BaAgAu₂Sn [No. 119]; r2SCAN; shear modulus: 14.2 GPa; Young's modulus: 39.7 GPa; Poisson ratio: 0.40; density: 9.96 g/cm³; hydrostatic bulk modulus: 67.2 GPa; universal anisotropy index: 0.70
Cu₆ZnAl₅ [No. 71]; r2SCAN; shear modulus: 33.9 GPa; Young's modulus: 93.9 GPa; Poisson ratio: 0.38; density: 6.28 g/cm³; hydrostatic bulk modulus: 135 GPa; universal anisotropy index: 20
YNiCu₂Zn [No. 44]; r2SCAN; shear modulus: 28.1 GPa; Young's modulus: 77.6 GPa; Poisson ratio: 0.38; density: 7.21 g/cm³; hydrostatic bulk modulus: 109 GPa; universal anisotropy index: 0.60
Sc2Ti3Zn2 [R3m]; r2SCAN; shear modulus: 43.5 GPa; Young's modulus: 112 GPa; Poisson ratio: 0.29; density: 4.81 g/cm³; hydrostatic bulk modulus: 90.4 GPa; universal anisotropy index: 1.5
SrCa(CO3)2 [Pmc21]; r2SCAN; shear modulus: 30.6 GPa; Young's modulus: 81.0 GPa; Poisson ratio: 0.32; density: 3.34 g/cm³; hydrostatic bulk modulus: 76.4 GPa; universal anisotropy index: 0.85
NiP [No. 61]; r2SCAN; shear modulus: 79.1 GPa; Young's modulus: 204 GPa; Poisson ratio: 0.29; density: 5.96 g/cm³; hydrostatic bulk modulus: 163 GPa; universal anisotropy index: 0.35
Au₅Zn₅Al₂ [No. 166]; r2SCAN; shear modulus: 17.4 GPa; Young's modulus: 49.5 GPa; Poisson ratio: 0.42; density: 11.5 g/cm³; hydrostatic bulk modulus: 108 GPa; universal anisotropy index: 17
SrP₁₅ [No. 2]; r2SCAN+rVV10; shear modulus: 18.4 GPa; Young's modulus: 46.1 GPa; Poisson ratio: 0.25; density: 2.71 g/cm³; hydrostatic bulk modulus: 24.0 GPa; universal anisotropy index: 6.3
Ti₃Pt₂Au [No. 123]; r2SCAN; shear modulus: 82.6 GPa; Young's modulus: 216 GPa; Poisson ratio: 0.31; density: 12.8 g/cm³; hydrostatic bulk modulus: 187 GPa; universal anisotropy index: 0.68
Ni₆In₂N [No. 123]; r2SCAN; shear modulus: 63.8 GPa; Young's modulus: 171 GPa; Poisson ratio: 0.34; density: 9.20 g/cm³; hydrostatic bulk modulus: 177 GPa; universal anisotropy index: 0.10
Ca₂YNbO₆ [No. 12]; r2SCAN; shear modulus: 75.4 GPa; Young's modulus: 194 GPa; Poisson ratio: 0.29; density: 4.47 g/cm³; hydrostatic bulk modulus: 152 GPa; universal anisotropy index: 0.48
AuSiAs [No. 5]; r2SCAN; shear modulus: 43.4 GPa; Young's modulus: 111 GPa; Poisson ratio: 0.29; density: 8.02 g/cm³; hydrostatic bulk modulus: 72.4 GPa; universal anisotropy index: 2.8